DFT results

Task: estimate the PBE+D3(BJ) result for an I atom occupying a S lattice site (site 1 of 3) in MoTaS3Se [P3m1, no. 156] (1 out of 12).
Answer: energy of substitution 0.47 eV

Q: What does LDA give for the (11-20) surface of InAl2AsSb2 [P3m1] (6.6 Å film)?
A: The CBM depth below vacuum is 4.76 eV.